DFT results

Within LDA, a two-dimensional structure of Pt1 S1 Se1 (P21/m, #11) (1L nanosheet) is found to have an ionization potential of 6.02 eV.
Within PBEsol, PdPt3Ge4 (Pm) is found to have an atomic volume of 16.1 Å^3/atom.
Cu1 Ni1(1 1 0) surface (C2/m, #12) (9.5-Å-thick slab) was studied in WC (remark: doubtful: it includes the strain energy of another functional's geometry), where its surface energy γ equals 2.76 J/m².
Within LDA, chalcopyrite CuBS2(1 1 0) surface (5.3-Å-thick slab) is found to have an electron affinity χ of 4.56 eV.
A two-dimensional structure of Se2 Sn1 Zn1 (R3m, #160) (1L nanosheet) was studied in PBE+D3(BJ), where its formation energy from the elements equals -0.32 eV per atom.
A (11-20) film of ZnSiPAs (about 8 Å thick (on the ordered crystal's own axes), with Bi for the outermost As) was studied in optB86b-vdW, where its ionization potential equals 4.28 eV.
zinc-blende CdSe(1 1 0) surface (F-43m, #216) (6.5-Å-thick slab) was studied in PET-MAD-S 1.6 (machine-learned potential), where its surface energy γ equals 0.40 J/m².
Ge substituting for In (Ge(In)) in Zr2InC MAX phase (site fraction 1/8) was studied in r2SCAN, where its substitution energy equals -0.12 eV.
H4 Li1 N2 Na1(0 1 0) surface (Fdd2, #43) (10.5-Å-thick slab) was studied in HSEsol, where its ionization potential equals 4.97 eV.
A (010) film of V2O5 (about 12 Å thick, with S for the outermost O) was studied in HSE06, where its calculated smallest direct gap equals 2.327 eV.
HfTa3Nb2N6 (Cm) was studied in SevenNet-0 (machine-learned potential), where its compression modulus equals 307 GPa.
Co2 Cu1 (P-3m1, #164) was studied in PBEsol, where its formation energy from the elements equals 0.07 eV per atom.